Calculations on a (11-20) film of CdSiP2 (about 8 Å thick (on the ordered crystal's own axes), with As for the outermost P) with DFT (PBE) yield a VBM depth below vacuum of 5.0 eV.
With PBE+D3(BJ), we obtain for substitutional Te on the P site (TeP) in Al2AsP (P-4m2) (1 in 8) a calculated largest E_g near the Fermi energy of 1.396 eV and a calculated energy gap between occupied and unoccupied states of 0.000 eV.
Measurements on Cd (phase not stated) find a mean surface energy of 0.675 J/m² (563 to 573 K). With PET-OMat-S (machine-learned potential), we obtain for a fcc elemental cadmium(111) slab (12.6 Å film) a surface energy of 0.3 J m-2.
Experimentally, InGaO3 (β-Ga2O3 type, C2/m) has a band gap of 3.3 eV (approximate). With PBE0, we obtain for InGaO3 (Cm) a calculated largest E_g near the Fermi energy of 3.802 eV and a calculated energy gap between occupied and unoccupied states of 3.802 eV.
With PBE+D3(BJ), we obtain for Janus PtSSe (P3m1) a V/N of 18 Å3/atom.
Calculations on a neutral Rb vacancy defect (VRb) in RbKSn2O3 (R-3m) (under +1% of biaxial strain in the (0001) plane (on the ordered crystal's own axes), 28-atom cell, from the pure elements) with PBE+D3(BJ) yield a defect formation enthalpy ΔH_f of 2.9 eV.
With LAK, we obtain for a 2D sheet of Sn2SSe3 (P2_1/m) (2 layers) a VBM depth below vacuum of 6.4 eV.
Calculations on Ca2CdC3N6 (C2/m) with r2SCAN meta-GGA yield a calculated E_g of 3.4 eV.
Calculations on neutral interstitial B (B_i) in elemental rhodium (Fm-3m) (27-atom cell, from the pure elements) with DFT (PBEsol) yield a defect formation enthalpy ΔH_f of 0.0 eV.
With HSE06@PBE, we obtain for a BaTlSiH(11-20) slab (P3m1) (6.8 Å film) a calculated E_g of 0.6 eV.
Calculations on a C14 Laves phase TaCo2(10-10) slab (12.2 Å film) with DFT (PBEsol) yield a surface energy of 3.1 J m-2.
Calculations on a mercury(II) sulfide(10-10) slab (P6_3mc) (7.2 Å film) with DFT (PBEsol) yield a conduction band minimum below the vacuum level of 4.7 eV.
With HSE06 hybrid DFT, we obtain for a zinc-blende SnGe(110) slab (8.7 Å film, hydrogen-capped) a conduction band minimum below the vacuum level of 3.4 eV.
Calculations on B6P (R-3m) with PET-OMat-S (machine-learned potential) yield a V/N of 9 Å3/atom.
With DFT (PBEsol), we obtain for P substituting for C in CaC2-II (C2/c) (1 in 16) a substitutional energy of 0.7 eV.
Calculations on a neutral Nb-on-Mo antisite defect (NbMo) in NbMo2 (P-3m1) (27-atom cell) with DFT (PBEsol) yield an average DOS within approximately ±0.4 eV of the Fermi level of 0.570 states/eV per atom.
Calculations on a neutral Ca vacancy in BaCa2Sb2 (P-3m1) (30-atom cell) with DFT-LDA (remark: doubtful: the moment doesn't fit the electron count, so bands are partly filled on this k-mesh) yield a total spin magnetic moment of the cell of 1.647 Bohr magnetons and a largest single-site spin moment (m_max) of 0.108 Bohr magnetons.
Experiment gives bulk GaP0.2As0.8 (alloy, F-43m) a band gap of 1.65 eV (300 K, direct, electroreflectance). With HSE06+D3(BJ), we obtain for the (11-20) surface of Ga5PAs4 (R3m) (8.1 Å film) a calculated min. direct gap of 2.012 eV.
Calculations on a carbon(10-11) slab (R-3) (13.4 Å film, hydrogen-capped) with DFT (PBE) yield a VBM depth below vacuum of 4.0 eV.
With PET-OMat-S (machine-learned potential), we obtain for MnFe2CoNi2 (P2/m) a V/N of 12 Å3/atom.
Calculations on a neutral N self-interstitial (N_i) in alpha-NaH2N (Fddd) (32-atom cell) with PBE+D3(BJ) yield a total spin magnetic moment of the cell of 1 Bohr magnetons and a largest single-site spin moment (m_max) of 0.434 Bohr magnetons.
With SevenNet-l3i5 (machine-learned potential), we obtain for HfTiH2 (Pm) a formation energy from the elements of -0.4 eV atom⁻¹.
With AM05, we obtain for a β-lutetium disilicate(110) slab (10.6 Å film) a VBM depth below vacuum of 6.5 eV.
With MACE-MPA-0 (machine-learned potential), we obtain for the (111) surface of GdPt3 (Pm-3m) (11.8 Å film) a surface energy of 1.4 J m-2.
In the lab, GaSe (phase not stated) shows an electron affinity of 3.35 eV. With PBE0@PBE, we obtain for a sheet of β-GaSe (P63/mmc) (3 layers) a conduction band minimum below the vacuum level of 3.4 eV.
With DFT (PBEsol), we obtain for a TaWMoP3(11-20) slab (P3m1) (6.5 Å film) a surface energy of 2.7 J m-2.
With AM05, we obtain for the (110) surface of CsKSe (F-43m) (11.3 Å film) a calculated E_g of 1.8 eV.
Calculations on a neutral N vacancy defect (VN) (next to 3 Al and 1 In) in InGaAlN3 (P3m1) (36-atom cell, from the pure elements) with DFT (PBE) yield a defect formation enthalpy ΔH_f of 4.0 eV.
Calculations on a Ga3AsSb2(100) slab (I-4m2) (6.3 Å film) with PBE+D3(BJ) (remark: doubtful) yield a vacuum work function of 4.5 eV.
With PET-OMat-S (machine-learned potential), we obtain for HfPt2Se5Te (Cm) (remark: doubtful: it relaxed to a cell whose proportions differ from the given one's by over 8%) a V/N of 27 Å3/atom.
With DFT (PBEsol), we obtain for a manganese tungsten oxide(001) slab (P2/c) (7.5 Å film) an average nearest-neighbour interatomic distance of 1.860 Å, a film thickness measured between the outermost atomic centers of 6.812 Å and a smallest interatomic separation of 1.778 Å.
With rev-vdW-DF2, we obtain for a (10-10) film of ZrGe (about 10 Å thick, with Si for the outermost Ge) (remark: doubtful) an average DOS within approximately ±0.2 eV of the Fermi level of 0.309 states/eV per atom.